Simulation summary

| formula | space group | system | functional | remark | result |
|---|---|---|---|---|---|
| wurtzite zinc(II) oxide | - | N_O, charge +2, spin 1/2, about Cs symmetry, nucleus: Zn with 4 O at 1.92 to 2.00 Å, 2.68 Å from the atom with the most spin | DD-PBE0 on HSE06 geometries | this charge is never the stable one | quadrupole coupling constant of ⁶⁷Zn 27.2 MHz; spin density integrated over the atom's Voronoi cell 0.002 electrons |
| monoclinic indium gallium zinc oxide (InGaZnO₄) | P2/m | Co_Ga, Ga and Zn ordered in rows, charge +1, spin 3/2, about Cs symmetry, nucleus: Zn with 4 O at 1.97 to 2.01 Å, 3.36 Å from the atom with the most spin, mean of 2 alike | PBEsol on HSE06 geometries | the ground state is unsure; the sign means little, as η is near 1 | quadrupole coupling constant of ⁶⁷Zn 9.87 MHz |
| diamond cubic elemental silicon | - | (Zn_Si–Feᵢ) defect complex, charge 0, spin 2, about Cs symmetry, nucleus: Zn with 4 Si at 2.29 to 2.48 Å and 1 Fe at 2.41 Å, part of the defect, 2.41 Å from the atom with the most spin | PBEsol on HSE06 geometries | - | quadrupole coupling constant of ⁶⁷Zn -30.3 MHz; spin density integrated over the atom's Voronoi cell 0.119 electrons |